Computed values

Within CCSD(T)//ωB97X-D3(BJ), the gas-phase electron–AsCl2Br collision process yielding the AsCl2⁺ fragment ion, a neutral Br atom and 2 free electrons (remark: not checked against measurements) is found to have a thermochemical threshold energy at 0 K of 11.14 eV.
the gas-phase electron-impact dissociative ionization e + SnCl2(AsH3) → SnCl2⁺ + AsH3 + 2e was studied in B2GP-PLYP-D3(BJ)//ωB97X-D3(BJ) (remark: not checked against measurements), where its thermochemical threshold energy at 0 K equals 10.39 eV.